Simulation summary

Compound & Symmetry & Case & Functional & Remark & Result \\
\hline
low-cristobalite SiO$_2$(101) (single-silanol coverage: 4.9 nm⁻²) & - & band of the bend of OH bonded to Hf and Si (mixed with the bend of OH bonded to Si; motion of the slab's own bonds; the higher in wavenumber of 2 such; 2 modes per cell) at the reacting site before the step Hf-O-H* + SiCl4 → Hf-O-SiCl3* + HCl (earlier: HfCl4 binds at O-H and loses Cl as HCl, then H2O replaces the grafted group's Cl with OH, releasing HCl (three times)), computational cell 1.6 nm² in area & GGA-PBEsol & such values missed their lab check in r2SCAN+rVV10 & mean harmonic wavenumber weighted by IR intensity 972 cm⁻¹ \\
H-terminated Si(110) (one H per surface Si atom) & - & etch step (*Si)SiH3 + H(g) → *Si• + SiH4(g) (H• breaking the last Si-Si back bond; once the site has reacted with 2 H2), simulation box with 1.25 nm² in-plane area & rev-vdW-DF2//r²SCAN+rVV10 & not checked against measurements; may include the relief of strain in an etched pit & overall reaction energy (isolated reactants to isolated products) -2.05 eV; relative energy of the adsorbed product state (separated reactants = 0) -2.30 eV; E$_{des}$ of the gaseous product 0.25 eV \\
amorphous Si3N4 with 4.3 NH2 and 4.3 NH per nm² & - & reaction [C7H5O2]* + MoO2Cl2 → Cl* + [C7H5O2]MoO2Cl at a full inhibitor layer of benzoic acid (bound by PhCOOH + NH2* → C7H5O2* + NH3; 4.3 per nm²), 1.16 nm² cell, gas at 10 Pa & transition-state theory on r²SCAN+rVV10 & not checked against measurements; a higher saddle may lie on the way; its edge-sharing tetrahedra may be unusually reactive; one patch of a glass that a learned potential made; the slab has a lower form; with estimated vibrations & log10 of net reaction events per site per second at 250 °C, disregarding competing reactions -22.5; log10 of net reaction events per site per second at 400 °C, disregarding competing reactions -17.5; log10 of net reaction events per site per second at 550 °C, disregarding competing reactions -14.3 \\
hexagonal La2O3 & P-3m1 & Y on La's site & r²SCAN & - & r$_{min}$(Y–O), charge state q = +2 2.18 Å; Y displacement from the ideal lattice site, charge state +2 0.34 Å \\
dissociation step *CH$_3$C(C)C(CH)CH$_3$ → *CH$_3$C(C)CCH$_3$ + *CH on the (0001) facet of Ru & - & - & harmonic transition-state theory on RPBE//rev-vdW-DF2 & - & log10(k$_f$/s⁻¹) at 200 °C 4.5; log10(k$_f$/s⁻¹) at 300 °C 6.0; log10(k$_f$/s⁻¹) at 400 °C 7.1; log10(k$_{rev}$/s⁻¹) at 300 °C, per site at unit coverages 6.3 \\
ZnEt2 adsorbed on Si0.5Ge0.5(100)-(2×1), with one H on each dimer atom & - & molecular adsorption, coverage 0.82 nm⁻² & HSE06-D3//r²SCAN+rVV10 & not checked against measurements; one random arrangement of the alloy; at best metastable, as a reacted form is lower in r2SCAN+rVV10 & adsorbate binding energy E$_b$ (more negative = stronger binding) -0.67 eV \\
bare α-Al2O3(0001) & - & recoil ejection of O from the surface, O atom 0.14 Å below the topmost atom, with 3 O-Al bonds to the surface, recoil along the outward surface normal, 1.37 nm² cell, 0 K & r²SCAN molecular dynamics & not checked against measurements; from the kinematics of one elastic head-on hit from behind, so not a sputtering threshold & minimum He ion energy needed to transfer the threshold recoil energy 21.5 eV; minimum Ne ion energy needed to transfer the threshold recoil energy 14.0 eV; minimum Ar ion energy needed to transfer the threshold recoil energy 16.9 eV; minimum Kr ion energy needed to transfer the threshold recoil energy 25.6 eV; minimum Xe ion energy needed to transfer the threshold recoil energy 35.6 eV; minimum electron kinetic energy needed to reach the recoil threshold 92.3 keV \\
BI$_3$* → BI$_2$* + I* on Mo(110) already carrying 23.2 × 10¹⁴ B adatoms/cm² & - & slab area 1.12 × 10⁻¹⁴ cm² per cell & rev-vdW-DF2 & this method missed its lab check on clean surfaces' barriers & reverse activation energy relative to the separately adsorbed products 0.72 eV; E$_a$,app (from the gas-phase reactant) -1.68 eV \\
homogeneous gas reaction in which SiHCl$_3$ and AlH(CH$_3$)$_2$ swap ligands to yield SiH$_2$Cl$_2$ and Al(CH$_3$)$_2$Cl & - & - & ωB97X-D3(BJ) & - & entropy change from separated reactants to the transition state on the singlet potential energy surface at 298 K and 1 bar -174.1 J/(mol K); ΔZPVE from the separated reactants to the singlet TS 9.3 kJ mol⁻¹ \\
gaseous W(CO)3(NH3) & - & name: amminetricarbonyltungsten & PBE0-D3(BJ)//ωB97X-D3(BJ) & not checked against measurements & vertical ionization potential 7.35 eV; adiabatic IP 7.26 eV; EA (vertical) 0.91 eV; AEA 1.05 eV; vertical detachment energy (VDE) of the anion 1.20 eV \\
InGaZnO$_4$ quenched into the amorphous state at 3 K ps⁻¹ & - & O atom (neighbours Ga at 1.86 Å (which has 3 O), Zn at 1.93 Å (4 O), In at 2.15 Å (5 O); 2.1 Å from the defect) at an O vacancy (charge 0; the missing O was bonded to 3 Ga; nearest metals Ga at 1.7 Å, Ga at 1.9 Å, Ga at 2.4 Å, Ga at 2.8 Å and Zn at 3.3 Å) & r²SCAN with a full core hole & such values missed their lab check; a learned potential made the glass & O K-edge absorption onset shift relative to the same atom without the defect -0.36 eV; O K-edge absorption centroid shift relative to the same atom without the defect -0.17 eV \\
amorphous phase of In-Ga-Zn-O with 1:1:2 cation stoichiometry & - & metal atom (of those within 4 Å) whose 1s level changes most at an O vacancy (charge +2) & LAK ΔSCF on r²SCAN geometries & not checked against measurements; a learned potential made the glass; some sites aren't minima in HSE06; most sites include a lasting rearrangement of the glass & Ga 2p binding energy shift scatter (1σ, 4 sites where the selected atom is Ga) 0.35 eV \\